Simulation summary

Al3Ru2 [I4/mmm], Zr diffusion via vacancies, starting from Zr_Ru + V_Ru, lowest-energy pair with Zr moved to the Al site | PBEsol on r²SCAN geometries (remark: the same calculation in r2SCAN missed its lab check) | activation energy for diffusion with a frozen-in vacancy concentration: 2.80 eV
ZrN [Fm-3m], In diffusion via vacancies, substituting for N, as a complex with a vacant N site | optB86b-vdW on r²SCAN geometries (remark: the same calculation in r2SCAN missed its lab check) | activation energy for diffusion with a frozen-in vacancy concentration: 3.00 eV
RuSi [Pm-3m], Mo diffusion via vacancies, substituting for Ru, as a complex with a vacant Ru site | PBEsol on r²SCAN geometries (remark: the same calculation in r2SCAN missed its lab check; may not be converged with the cell's size; an upper bound) | activation energy for diffusion with a frozen-in vacancy concentration: 3.71 eV
NbB2 [P6/mmm], Ga migration by the vacancy mechanism, on Nb's site, paired with a vacancy of Nb | RPBE on r²SCAN geometries (remark: the same calculation in r2SCAN missed its lab check) | activation energy for diffusion with a frozen-in vacancy concentration: 4.13 eV
HfB2 [P6/mmm], Rh diffusion via vacancies, substituting for Hf, as a complex with a vacant Hf site | r2SCAN (remark: this method missed its lab check; may not be converged with the cell's size) | activation energy for diffusion with a frozen-in vacancy concentration: 4.49 eV
Al2Cu [I4/mcm], Sb diffusion via vacancies, substituting for Al, as a complex with a vacant Al site | RPBE on r²SCAN geometries (remark: the same calculation in r2SCAN missed its lab check; an upper bound) | activation energy for diffusion with a frozen-in vacancy concentration: 0.42 eV
AlTa2C [P6_3/mmc], In diffusion via vacancies, substituting for Al, as a complex with a vacant Al site | RPBE on r²SCAN geometries (remark: the same calculation in r2SCAN missed its lab check) | activation energy for diffusion with a frozen-in vacancy concentration: 0.52 eV
ScAl [Pm-3m], Ti migration by the vacancy mechanism, on Sc's site, paired with a vacancy of Sc | r2SCAN (remark: this method missed its lab check; the whole cell distorts, so it may depend on the cell's size) | activation energy for diffusion with a frozen-in vacancy concentration: 1.62 eV
NbC [Fm-3m], Au diffusion via vacancies, substituting for C, as a complex with a vacant C site | r2SCAN (remark: this method missed its lab check) | activation energy for diffusion with a frozen-in vacancy concentration: 3.38 eV
AlIr [Pm-3m], W diffusion via vacancies, substituting for Al, as a complex with a vacant Al site | r2SCAN (remark: this method missed its lab check; the ideal crystal is unstable in this method; may not be converged with the cell's size) | activation energy for diffusion with a frozen-in vacancy concentration: 3.17 eV
TaTiN2 [I4_1/amd], Pd diffusion via vacancies, ordered alloy, substitutional on the N site, paired with a N vacancy | optB86b-vdW on r²SCAN geometries (remark: the same calculation in r2SCAN missed its lab check) | activation energy for diffusion with a frozen-in vacancy concentration: 2.43 eV
Mo3Si [Pm-3n], K diffusion via vacancies, substituting for Mo, as a complex with a vacant Mo site | optB86b-vdW on r²SCAN geometries (remark: the same calculation in r2SCAN missed its lab check) | activation energy for diffusion with a frozen-in vacancy concentration: 1.93 eV
TaN [P-62m], Ca diffusion via vacancies, substituting for Ta, as a complex with a vacant Ta site | RPBE on r²SCAN geometries (remark: the same calculation in r2SCAN missed its lab check; may not be converged with the cell's size) | activation energy for diffusion with a frozen-in vacancy concentration: 3.95 eV
AuAl2 [Fm-3m], Sc migration by the vacancy mechanism, on Al's site, paired with a vacancy of Al | PBEsol on r²SCAN geometries (remark: the same calculation in r2SCAN missed its lab check) | activation energy for diffusion with a frozen-in vacancy concentration: 0.84 eV
WC [P-6m2], Pd diffusion via vacancies, substituting for W, as a complex with a vacant W site | optB86b-vdW on r²SCAN geometries (remark: the same calculation in r2SCAN missed its lab check) | activation energy for diffusion with a frozen-in vacancy concentration: 3.04 eV
IrSi [Pnma], Os migration by the vacancy mechanism, on Ir's site, paired with a vacancy of Ir, axes b < a < c | RPBE on r²SCAN geometries (remark: the same calculation in r2SCAN missed its lab check; an upper bound) | activation energy for diffusion with a frozen-in vacancy concentration: 2.69 eV